clean Ge(001)-(2×1), reaction BH3(g) → BH2* + H* (dissociative adsorption) at the two atoms of one dimer (bare Ge and bare Ge), 2.56 nm² cell
functional: RPBE//r²SCAN+rVV10
remark: not checked against measurements; other bonds change too
reaction energy from separated reactants to product: -0.86 eV

gas-phase addition pathway from CrO2Cl2 + H2 to Cr(OH)2Cl2
functional: transition-state theory with Eckart tunneling on PBE0-D3(BJ)//ωB97X-D3(BJ)
remark: not checked against measurements; needs a change of spin, so may be far slower; may be far slower at low pressure; a path in another spin may be far faster
log10 of the high-pressure-limit rate constant (cm³ molecule⁻¹ s⁻¹) for the singlet pathway at 100 °C: -27.2
log10 of the high-pressure-limit rate constant (cm³ molecule⁻¹ s⁻¹) for the singlet pathway at 200 °C: -24.4
log10 of the high-pressure-limit rate constant (cm³ molecule⁻¹ s⁻¹) for the singlet pathway at 300 °C: -22.4
log10 of the high-pressure-limit rate constant (cm³ molecule⁻¹ s⁻¹) for the singlet pathway at 400 °C: -20.9

isolated neutral Ge–Tl diatomic system, lowest electronic state found, relative to the separate atoms
functional: scalar-relativistic LDA
remark: not checked against measurements
interatomic potential at 0.8 Å: 558.2 eV
interatomic potential at 0.9 Å: 344.1 eV
interatomic potential at 1 Å: 214.0 eV

InGaZnO4 (amorphous, low density, 5.24 g/cm³), O atom (bonded to 1 In and 2 Zn; to 1 In, 1 Ga and 2 Zn without the defect; 2.93 Å from the defect) at interstitial H (charge -1; as H on metal; nearest metals Ga at 1.5 Å, Zn at 2.7 Å, Ga at 2.8 Å, Ga at 3.0 Å and In at 3.0 Å)
functional: HSE06 on r²SCAN geometries
remark: such values missed their lab check; a learned potential made the glass; usually not the lowest form at this charge
oxygen-17 quadrupolar coupling C_Q: 2.66 MHz

a-Ga-Zn-O (cation ratio Ga:Zn = 1:5), Zn atom (neighbours O at 1.88, 1.93 and 1.98 Å; H at 1.59 Å; nearest metal Ga at 2.97 Å; 1.59 Å from the defect) at interstitial H (charge 0; as H on metal; nearest metals Zn at 1.6 Å, Zn at 1.7 Å, Zn at 2.6 Å, Zn at 2.7 Å and Ga at 3.3 Å)
functional: HSE06 on r²SCAN geometries
remark: a learned potential made the glass; the structure isn't a minimum in HSE06; the isotropic part lacks core polarization; this form is never the stable one in HSE06
a_iso(⁶⁷Zn): 4.1 MHz
smallest-magnitude principal value of the ⁶⁷Zn hyperfine tensor: -4.1 MHz
principal value of A(⁶⁷Zn) with the second-largest magnitude: -9.2 MHz
principal ⁶⁷Zn hyperfine coupling constant of largest magnitude: 25.7 MHz

Cl substituting for Ti at the (131) twin boundary in C54 TiSi2, one solute atom per 0.73 nm², with a the shortest axis and c the longest
functional: RPBE
remark: not checked against measurements; a lower, rearranged form isn't counted
Rice-Wang change in cleavage work per impurity atom (negative when embrittling), impurity left in place on cleavage: -4.11 eV

gaseous MoFCl3, name: trichlorofluoromolybdenum
functional: B2GP-PLYP-D3(BJ)//ωB97X-D3(BJ)
remark: the singlet is spin-contaminated, so the true gap is probably about twice this
singlet energy relative to the triplet (without ZPE): 0.37 eV

monoclinic ZrO2, point defect C_O, charge +1, spin 1/2, on the O site with 3 Zr at a mean 2.09 Å, about C1 symmetry, nucleus: Zr with 7 O at 2.04 to 2.31 Å, 3.22 Å from the atom with the most spin
functional: DD-PBE0 on HSE06 geometries
remark: this charge is never the stable one; the isotropic part lacks core polarization
anisotropic component (A∥ − A_iso)/2 of the ⁹¹Zr hyperfine tensor: -1.69 MHz

a-In–Ga–Zn–O with cation ratio In:Ga:Zn = 1:1:2, O atom (bonded to 2 Ga and 1 Zn at 1.83 to 2.11 Å), defect-free, quenched sample 6
functional: r²SCAN with semicore states
remark: such values missed their lab check; a learned potential made the glass
oxygen-17 quadrupolar coupling C_Q: -4.09 MHz

the aqueous conversion of [YF3(H2O)4] (capped octahedral, singlet) to [YF3(H2O)3] (octahedral, singlet), balanced by liquid water
functional: r²SCAN-D4/SMD//B3LYP-D4 with no outer waters
remark: not checked against measurements
Gibbs energy change under standard-state conditions at 25 °C: 0.7 kJ mol⁻¹

a-In-Zn-O (cation ratio In:Zn = 1:5), O atom (bonded to 1 In and 3 Zn at 2.00 to 2.16 Å), defect-free, quenched sample 1
functional: HSE06 on r²SCAN geometries
remark: such values missed their lab check; a learned potential made the glass
oxygen-17 quadrupolar coupling C_Q: 2.08 MHz

CO* on Ru/Si-terminated RuSi(110) (CsCl-type), 0.97 nm² cell
functional: rev-vdW-DF2
work function of the adsorbate-covered surface at 12.3 per nm²: 5.69 eV
Bader net charge per adsorbed species (mean) at 12.3/nm²: -0.29 e

the reaction MoO2Cl2* + SiH3* → MoO2Cl* + SiH3Cl* on Mo(321)
functional: r²SCAN+rVV10//rev-vdW-DF2
remark: the same calculation in rev-vdW-DF2 missed its lab check; only an estimate, as no saddle converged; further bonds break past the saddle
energy barrier measured from the isolated adsorbed reactants: 1.88 eV

Sn-doped Ge (Fd-3m, 3.12 at.% substitutional Sn, 1.4×10²¹ cm⁻³), periodic array of neutral dopants, at the undoped r2SCAN lattice, no spin-orbit coupling, conduction band edge taken at L
functional: HSE06 on r²SCAN geometries
remark: not checked against measurements; the band edge that is followed isn't the host's outermost in this method
theoretical host bandgap before doping: 0.733 eV

interstitial B at the Σ3 (112)[1-10] symmetric tilt grain boundary in fluorite CoSi2, 0.96 solute atoms per nm²
functional: r2SCAN meta-GGA
remark: not checked against measurements
energy of segregation from the same kind of site in bulk CoSi2 to the most stable site (negative if bound): -1.50 eV

amorphous HfO2 layer contacted on both sides by W(110), mean line of the regular Hf atoms 3 to 5.5 Å from the metal in the amorphous HfO2 in a stack
functional: LAK ΔSCF on r²SCAN geometries
remark: one small model of the interface; the stack has a lower, rebuilt form; the oxide's binding energies are probably too high
ΔE_B(Hf 4f) relative to HfF4 vapor (solid referred to the Fermi level, vapor to the vacuum level): -8.34 eV

β-Si3N4 [P63/m], C on N's site, in its lowest form at each charge
functional: r2SCAN meta-GGA
remark: the supercell may bias an open shell's anisotropy; not checked against measurements
dE_f/dε for biaxial strain in the (001) plane, tension positive, q = 0: -179 meV/%
strain coefficient of the formation energy for uniaxial stress along [100], tension positive, charge state q = 0: -52 meV/%

vacuum-separated HfO2 (-101) slab containing 8 cation layers and constructed from the monoclinic structure (space group P21/c), in-plane lattice relaxed, with areas as cut, bare
functional: r²SCAN+rVV10
remark: this method missed its lab check
surface relaxation of the metal-layer spacing d_1,2 compared with the bulk crystal (first layer outermost, mean of both surfaces): -9.2 %
surface relaxation of the metal-layer spacing d_2,3 compared with the bulk crystal (first layer outermost, mean of both surfaces): -0.5 %
surface relaxation of the metal-layer spacing d_3,4 compared with the bulk crystal (first layer outermost, mean of both surfaces): 1.0 %
surface relaxation of the metal-layer spacing d_4,5 compared with the bulk crystal (first layer outermost, mean of both surfaces): -1.2 %

O loss from cyclo[CH(O)CHCHCHCHCHCHCH]* to the surface, giving cyclo[CHCHCHCHCHCHCHCH]* + O*, on Cu(111)
functional: harmonic transition-state theory on r²SCAN+rVV10//rev-vdW-DF2
remark: the same calculation in rev-vdW-DF2 missed its lab check on barriers
log10 of the forward rate constant in s⁻¹ at 200 °C: 8.2
log10 of the forward rate constant in s⁻¹ at 300 °C: 9.1
log10 of the forward rate constant in s⁻¹ at 400 °C: 9.8
common logarithm of the rate constant of the back reaction in s⁻¹ per site, at 300 °C and unit coverages: 1.5

gas-phase dissociation Mo(NtBu)Cl2⁺ → MoCl2⁺ + NtBu
functional: ωB97M-V//ωB97X-D3(BJ)
remark: not checked against measurements
D(0 K): 5.50 eV

gas-phase reaction TiCp(OMe)3 + NH3 → TiCp(NH2)(OMe)2 + MeOH
functional: transition-state theory on ωB97M-V//PBE0-D3(BJ)
remark: not checked against measurements; the barrier from the reactants' complex may be much higher
common logarithm of the pseudo-unimolecular rate constant in s⁻¹ at 200 °C with the co-reactant at 100 Pa: -6.3
common logarithm of the pseudo-unimolecular rate constant in s⁻¹ at 300 °C with the co-reactant at 100 Pa: -4.8
common logarithm of the pseudo-unimolecular rate constant in s⁻¹ at 400 °C with the co-reactant at 100 Pa: -3.8

gas-phase reaction IrCp(CO)2 → IrCp(CO) + CO
functional: a collision-limit estimate on CCSD(T)//PBE0-D3(BJ) with Lindemann falloff
remark: not checked against measurements; a ground state's spin is unsure; the products need a change of spin
log10 of the upper-bound first-order rate constant (s⁻¹) at 300 °C under 100 Pa of N2: -7.2

aqueous cleavage of the Ga-N bond of [Ga(OH)3-NH2]⁻ (a cluster model of GaN in an alkali) by water, 3 further explicit waters, in pure water, hydrolysis
functional: r²SCAN-D4/SMD//B3LYP-D4
remark: this method missed its lab check; includes the metal's uptake of water; the metal may hold too few waters
G_rel of the reactant complex (RC) at 25 °C, with the infinitely separated reactants set to zero: -45.9 kJ mol⁻¹
free energy change from the separate reactants to the Ga-N bond-breaking transition state at 25 °C: -36.4 kJ mol⁻¹
relative Gibbs energy of the post-reaction complex (25 °C, separated reactants as zero): -50.4 kJ mol⁻¹

a-In–Ga–Zn–O with cation ratio In:Ga:Zn = 4:2:3, In atom (neighbours O at 2.06, 2.16, 2.18 and 2.29 Å; nearest metal Zn at 3.00 Å; 2.11 Å from the defect) with the most spin in its sphere at an O vacancy (charge +1; the missing O was bonded to 3 In and 1 Zn; nearest metals Zn at 2.0 Å, In at 2.1 Å, In at 2.6 Å, In at 3.1 Å and Zn at 3.6 Å)
functional: LAK on r²SCAN geometries
remark: not checked against measurements; a learned potential made the glass; it may ionize in a larger cell; the isotropic part lacks core polarization; this form is never the stable one in HSE06
Fermi contact term for ¹¹⁵In: 2679 MHz
¹¹⁵In A-tensor principal value (smallest by absolute value): 2625 MHz
¹¹⁵In A-tensor principal value (middle by absolute value): 2629 MHz
¹¹⁵In hyperfine coupling tensor principal component (largest in magnitude): 2784 MHz